{"compound": "single gas-phase pair of neutral Cr and Xe atoms", "system": "lowest unrestricted SCF solution located", "method": "scalar-relativistic r²SCAN", "⟨S²⟩ value at R = 0.7 Å": 0.00, "⟨S²⟩ value at R = 0.8 Å": 0.00, "⟨S²⟩ value at R = 0.9 Å": 0.00, "⟨S²⟩ value at R = 1 Å": 2.01, "⟨S²⟩ value at R = 1.1 Å": 2.01, "⟨S²⟩ value at R = 1.2 Å": 6.01}
{"compound": "amorphous InGaZnO4 of low density (5.53 g/cm³)", "system": "In atom (bonded to 5 O; 3.84 Å from the defect) at interstitial H (charge -1; as a hydroxyl; nearest metals Zn at 2.4 Å, Zn at 2.5 Å, Zn at 2.6 Å, In at 3.3 Å and Ga at 3.4 Å)", "method": "r²SCAN", "remark": "such values missed their lab check, which had only other elements; a learned potential made the glass; it may ionize in a larger cell; metals trap two of the electrons, and in HSE06 such forms are almost never as stable as charge +1; includes a lasting rearrangement of the glass", "¹¹⁵In NMR quadrupolar coupling parameter C_Q [MHz]": 273, "quadrupole asymmetry parameter η": 0.68}
{"compound": "bare anatase TiO2(101)", "system": "reaction Ti(hfac)* + Hhfac(g) → Ti(hfac)2* + H* (on O) at a top Ti atom (originally bonded to 5 O), 1.55 nm² cell", "method": "HSE06-D3(BJ)//r²SCAN+rVV10", "remark": "not checked against measurements; a state may be metastable; crowded by its periodic images", "reaction energy for uptake of the ligand [eV]": -0.10}
{"compound": "clean (010)-oriented NiSi surface (Pnma convention, b shorter than a and c)", "system": "surface Si atom (bonded to 4 Ni and Si, and to Cl of the adsorbate; 0.1 Å above the adsorbate-free surface's top heavy atom) beside reacted SiCl4 (split into Cl3Si (on Ni and Si) and Cl (on Si)), coverage = 0.89/nm2", "method": "r²SCAN ΔSCF on r²SCAN+rVV10 geometries", "remark": "its lab check passed, but had no case like this; the thin slab distorts; the surface is metastable, as it has a lower form; other products may be lower", "binding energy E_b of the silicon 2p3/2 level with respect to the Fermi energy after calibration to one experimental line [eV]": 99.84, "Si 2p3/2 BE shift from the substrate signal [eV]": 0.27, "Si 2p3/2 initial-state shift vs. the substrate line [eV]": 0.18, "Si 2p3/2 XPS shift due to final-state effects, measured from the substrate's own peak [eV]": 0.09}